With r²SCAN+rVV10, we obtain for monoclinic HgIn$_2$Te$_2$(0 0 1) [P2$_1$/m, no. 11] a workfunction of 4.45 eV. With r2SCAN, we obtain for cubic Al$_2$CuFe(1 1 1) [Fm$\bar{3}$m, no. 225] a workfunction of 4.50 eV. With r2SCAN, we obtain for tetragonal N$_3$Nb$_2$(0 0 1) [P$\bar{4}$m2, no. 115] a workfunction of 5.29 eV. With r2SCAN, we obtain for orthorhombic Al$_2$CuRh(2 2 1) [Cmme, no. 67] a workfunction of 4.56 eV. Calculations on tetragonal CdPt$_2$Ti(0 0 1) [P4/mmm, no. 123] with r2SCAN yield a workfunction of 4.13 eV. With PBEsol, we obtain for tetragonal Al$_2$TaTi(1 1 2) [I4/mmm, no. 139] a workfunction of 4.55 eV. Calculations on trigonal AgPt$_8$(2$\bar{1}$$\bar{1}$1) [P$\bar{3}$1m, no. 162] with r2SCAN yield a workfunction of 5.58 eV. Calculations on orthorhombic OSn$_2$(1 0 0) [Ibam, no. 72] with r2SCAN yield a workfunction of 4.18 eV. Calculations on the (103) surface of Hf3C2 [Fddd] with r2SCAN yield a workfunction of 3.53 eV. Calculations on monoclinic LiV$_4$Zn$_3$(0 0 1) [C2/m, no. 12] with r2SCAN yield a workfunction of 4.18 eV. With PBEsol, we obtain for the (010) surface of AlTiCS2 [Cmcm] a workfunction of 5.95 eV. With PBEsol, we obtain for the (211) surface of A15 V3Sb [Pm-3n] a workfunction of 4.09 eV. With r2SCAN, we obtain for the (110) surface of FeCu2Al2 [I4/mmm] (no spin) a workfunction of 4.79 eV. With r2SCAN, we obtain for orthorhombic BCoTa(1 0 1) [Pnma, no. 62] a workfunction of 3.91 eV. With r2SCAN, we obtain for tetragonal CoNb$_2$OsSn$_2$(1 0 3) [I$\bar{4}$2d, no. 122] a workfunction of 4.24 eV. Calculations on the (11-20) surface of C14 MoBe2 [P63/mmc] with r2SCAN yield a workfunction of 4.83 eV. With r2SCAN, we obtain for the (010) surface of Ho3Pt [Pnma] a workfunction of 2.95 eV. With r2SCAN, we obtain for hexagonal Ho$_7$Pt$_3$(10$\bar{1}$0) [P6$_3$mc, no. 186] a workfunction of 2.99 eV. With r2SCAN, we obtain for hexagonal C$_2$MoZr(11$\bar{2}$8) [P6$_3$/mmc, no. 194] a workfunction of 3.58 eV. Calculations on hexagonal C$_3$MoZr$_2$(10$\bar{1}$2) [P6$_3$/mmc, no. 194] with r2SCAN yield a workfunction of 4.13 eV. Calculations on rhombohedral Hf$_7$P$_{14}$Y$_6$(11$\bar{2}$3) [R$\bar{3}$, no. 148] with r2SCAN yield a workfunction of 4.04 eV. With r2SCAN, we obtain for the (112) surface of VMo2Si6 [Immm] a workfunction of 4.31 eV. Calculations on tetragonal GaO$_3$ScSiSr$_2$(0 0 1) [P4/nmm, no. 129] with r²SCAN+rVV10 yield a workfunction of 2.52 eV. Calculations on tetragonal Ge$_2$W(0 0 1) [I4/mmm, no. 139] with r2SCAN yield a workfunction of 4.58 eV. With r2SCAN, we obtain for Ti3P-type Nb$_3$Si(1 1 0) a workfunction of 3.66 eV. Calculations on hexagonal Ge$_3$Y$_5$(10$\bar{1}$2) [P6$_3$/mcm, no. 193] with r²SCAN+rVV10 yield a workfunction of 3.48 eV. With r2SCAN, we obtain for the (01-14) surface of Pt2Zr5N4 [P-3m1] a workfunction of 3.09 eV. In the lab, FeB (Pnma) shows a work function of 3.6 eV. Calculations on the (112) surface of FeB [I41/amd] with r2SCAN yield a workfunction of 5.03 eV. Calculations on orthorhombic BBaC$_2$La$_2$O(1 0 0) [Cmcm, no. 63] with r2SCAN yield a workfunction of 1.66 eV. With r2SCAN, we obtain for trigonal Hf$_8$In$_4$N$_5$(0001) [P$\bar{3}$m1, no. 164] a workfunction of 4.05 eV. Calculations on triclinic N$_6$Sn$_2$Ti$_9$Zn$_6$(0 0 1) [P$\bar{1}$, no. 2] with r2SCAN yield a workfunction of 4.73 eV. Calculations on monoclinic CsO$_8$Pd$_2$Rh$_2$(0 0 1) [C2/m, no. 12] with r2SCAN yield a workfunction of 4.89 eV.